DFT results

ordered CaS₀.₂₅Se₀.₇₅ (P4/mmm) / r2SCAN / cell volume per atom: 25.4 Å^3/atom
Al₂NP (Pmn2₁) / evGW0@r2SCAN / calculated direct band gap: 1.599 eV